When an O vacancy with added N (charge +3; 0.6 Å into the amorphous SiO2 from the interface; nearest its centre are N at 0.0 Å, O at 1.2 Å and Si at 1.9 Å) in a stack of m-phase HfO₂(001) on an amorphous SiO₂ layer is calculated with PBEsol on HSE06 geometries (remark: atoms' shifts narrowly missed their lab check; one small model of the interface; includes a wider rearrangement of the stack; atoms move off their sites; the atoms were relaxed in a higher electronic state), the defect-induced initial-state Si 2p CLS of a single atom at 3.5 Å from the centre of the defect is 0.84 eV, the defect-induced initial-state Hf 4f CLS of a single atom at 3.5 Å from the centre of the defect is 0.69 eV, the defect-induced initial-state O 1s CLS of a single atom at 3.5 Å from the centre of the defect is 0.77 eV and the defect-induced initial-state Si 2p CLS of a single atom at 3.7 Å from the centre of the defect is 0.82 eV.